Calculations on EuGaBS4 in Ama2 with r²SCAN yield a density of 4.07 g/cm³, an energy above competing phases of 25 meV/atom and a cohesive energy of 4.47 eV/atom.
Calculations on LaPtH5 in P2_1 with r²SCAN yield a density of 7.64 g/cm³, an energy above competing phases of 15 meV/atom and a cohesive energy of 3.56 eV/atom.
With PBE, we obtain for Li8B7 in P-6m2 a density of 1.43 g/cm³, an energy above competing phases of -35 meV/atom, a cohesive energy of 3.97 eV/atom and a states at Fermi level of 0.09 per eV per atom.
With r²SCAN, we obtain for MnCoSi in P4/nmm a density of 6.18 g/cm³, an energy above competing phases of 86 meV/atom, a cohesive energy of 4.58 eV/atom and a states at Fermi level of 0.24 per eV per atom.
Calculations on GdIr3B2 in P6/mmm with r²SCAN yield a density of 15.62 g/cm³, an energy above competing phases of 9 meV/atom, a cohesive energy of 7.03 eV/atom and a states at Fermi level of 0.14 per eV per atom.
Calculations on Li2MnBi2 in Ibam with r²SCAN yield a density of 6.54 g/cm³, an energy above competing phases of 165 meV/atom, a cohesive energy of 2.40 eV/atom and a states at Fermi level of 0.28 per eV per atom.
Calculations on NaRhTe2 in R-3m with r²SCAN yield a density of 6.24 g/cm³ and an energy above competing phases of 30 meV/atom.
Calculations on Sr3BrCl2F3 in Pmmn with PBE yield a density of 4.10 g/cm³ and a cohesive energy of 4.59 eV/atom.